First-principles data

| Formula | Space group | Case | Theory | Net moment [μB/atom] |
|---|---|---|---|---|
| CoZnO2 | Cm | -1.5% biaxial strain in the (001) plane | GGA-PBEsol | 0.00 |
| Co₇Ir | P-6m2 | under biaxial strain of +3% in the (0001) plane, other dimensions fixed | GGA-PBE | 1.47 |
| MnCoPdNi | Pmm2 | - | GGA-PBE | 1.59 |
| MnC₂N₂S₂ | - | two-dimensional crystal | r2SCAN+rVV10 | 0.14 |
| CuCo | P3m1 | (0001) in-plane biaxial strain of +0.5% | AM05 | 0.80 |
| CuZn2As2O8 | P-1 | - | HSE06 | 0.08 |
| FePdB2 | Imma | - | GGA-PBEsol | 0.19 |
| RuPt₂CoSi₄ | Pm | - | SCAN | 0.03 |